InGaSe₂, sheet; PBE0@PBE (remark: doubtful); ionization energy: 6.8 eV